With DFT-PBEsol, we obtain for a (100) slab of BaDy₂NiO₅ [Immm] (t_film = 3.7 Å) a density of states within about 0.2 eV of the Fermi energy of 1.505 states/eV per atom, a spin polarization near E$_F$ of -100 % and a maximum local spin moment of 4.787 μ_B.
Calculations on tetragonal Ga$_8$Mg [No. 139] with DFT-PBEsol yield an enthalpy of formation of 0.0 eV atom⁻¹.
With DFT-HSE06, we obtain for the neutral Mn vacancy in hexagonal WMnN$_2$ [No. 194] (32-atom cell, from the pure elements) (remark: doubtful: it includes the strain energy of another functional's geometry) a defect formation enthalpy ΔH$_f$ of -1.5 eV.
Calculations on Li at the Ru position in tetragonal Al$_3$Ru$_2$ [No. 139] (1 in 18) with DFT-r2SCAN yield a ΔE$_{sub}$ of 1.4 eV.